Within r2SCAN, trigonal CsPbInCl₆ in P312 is found to have a unit-cell edge length a of 7.170 Å, a lattice constant c of 7.535 Å, a crystal density of 3.304 g/cm^3 and a ⟨dNN⟩ of 2.687 Å.
Within MEAM (force field), tetragonal Ti₃Pd₅ in P4/mmm is found to have an average volume per atom of 15.2 Å³ per atom.
Within PBEsol, triclinic ScBi₂SbS₆ in P1 (+2.4% [001] uniaxial strain, lateral dimensions fixed) is found to have a total (electronic + ionic) dielectric constant of 34.5.
Within r2SCAN, YZrSnC in P-6m2 (on the lattice of ScZrSnC) is found to have a ⟨dNN⟩ of 2.505 Å and an average distance from the Y site to its 3 nearest neighbors of 2.418 Å.